Calculated properties

[DFT-r2SCAN] defect complex of an oxygen vacancy and an added hydrogen atom near the a-ZrO2/a-Al2O3 heterointerface, a-Al2O3 side of interface 1, d = 0.1 Å (remark: one site in one model; includes a wider rearrangement of the stack; not checked against measurements): binding energy (positive if bound) relative to interstitial H 4.7 Å into the amorphous Al2O3 (Fermi level at the CBM of amorphous ZrO2) = 0.27 eV